Q: What does r²SCAN give for orthorhombic Ca3Ge3Zn2 (Cmcm)?
A: The volume is 22.9 Å³ per atom.

Task: estimate the HSE06, of the electrons alone, at long wavelengths result for DyTiO3Cl (C2/m).
Answer: birefringence 0.098 and refractive index 2.000